First-principles data

Na2Pd3O4 (space group Immm) by evGW@r2SCAN => theoretical largest energy gap near the Fermi level 2.079 eV, theoretical energy separation between the highest filled and lowest empty states 2.079 eV
tetragonal HfZrAg (space group P4/mmm) by r2SCAN meta-GGA => formation energy from the elements -0.11 eV/atom
orthorhombic Nb3GeC (space group Cmcm) by PET-OMat-S (machine-learned potential) => elastic-constant Debye temperature TD 448.9 K
orthorhombic ScInS3 (space group Cmc2_1), atomically thin sheet, 1L nanosheet by TM => ionization energy 6.60 eV